Simulation summary

trigonal ordered Mg0.5Zn0.5O in P3m1, No. 156, hole carriers by HSE06+SOC → Seebeck coefficient at 900 K (doping 1e+18 per cm³) 874 μV/K, Seebeck coefficient at 900 K (doping 1e+19 per cm³) 676 μV/K, Seebeck coefficient at 900 K (doping 1e+20 per cm³) 478 μV/K, Seebeck coefficient at 900 K (doping 1e+21 per cm³) 284 μV/K
orthorhombic CsHoSiS4 in P2_12_12_1, No. 19 by r²SCAN+rVV10 (remark: without LO-TO splitting) → highest zone-center phonon 572 cm-1
Pt2Al3 in P-3m1 by DFT-r2SCAN → electron phonon coupling lambda 0.17, three lowest branches share of lambda 27 %, superconducting temperature 0.00 K, superconducting temperature anisotropic 0.00 K, Sommerfeld coefficient with phonon enhancement 2.3 mJ/(K² mol of formula units), states of both spins at Fermi level 0.17 per eV per atom
monoclinic TlSr2NbO6 in P2_1/c, No. 14, evaluated at temperature T = 300 K by DFT-r2SCAN → median free path (heat carriers) 23 nm, median speed (heat carriers) 2.6 km/s, median lifetime (heat carriers) 7.8 ps
CrB-type ZrSi by r²SCAN+SOC (remark: The undoped crystal's own electrons and holes change the coefficient by 10 μV/K or more up to 10²¹ per cm³ at 300 K, up to 10²¹ at 600 K and up to 10²¹ at 900 K, and the second set's often at heavier doping and lower temperature too. Those values, of which some even have their sign reversed, hang on the overlap, and on giving electrons and holes the same relaxation time. HSE06 gives these bands no gap) → undoped Seebeck coefficient (300 K) -12 μV/K, undoped Seebeck coefficient (600 K) -23 μV/K, undoped Seebeck coefficient (900 K) -32 μV/K
Ca4GeS5 in I4, electrons by r²SCAN+SOC → Seebeck coefficient at 600 K (doping 1e+18 per cm³) -602 μV/K, Seebeck coefficient at 600 K (doping 1e+19 per cm³) -405 μV/K, Seebeck coefficient at 600 K (doping 1e+20 per cm³) -215 μV/K, Seebeck coefficient at 600 K (doping 1e+21 per cm³) -70 μV/K
Ag2HgSnTeSe3 in Cm by r²SCAN+SOC (remark: The undoped crystal's own electrons and holes change the coefficient by 10 μV/K or more up to 10¹⁹ per cm³ at 300 K, up to 10²⁰ at 600 K and up to 10²⁰ at 900 K, and the second set's often at heavier doping and lower temperature too. Those values, of which some even have their sign reversed, hang on the gap, and on giving electrons and holes the same relaxation time. r2SCAN can close a real gap. HSE06 gives these bands a gap of 0.23 eV) → undoped Seebeck coefficient (best conducting, 300 K) 7 μV/K, undoped Seebeck coefficient (best conducting, 600 K) 23 μV/K, undoped Seebeck coefficient (best conducting, 900 K) 17 μV/K, undoped Seebeck coefficient (second, 300 K) -64 μV/K, undoped Seebeck coefficient (second, 600 K) -68 μV/K, undoped Seebeck coefficient (second, 900 K) -88 μV/K
tetragonal SrHBr in P4/nmm, No. 129, CB electrons by HSE06+SOC → highest power factor over relaxation time (300 K) 5.5 ×10¹⁰ W/(m K² s), highest power factor over relaxation time (600 K) 19 ×10¹⁰ W/(m K² s), highest power factor over relaxation time (900 K) 39 ×10¹⁰ W/(m K² s)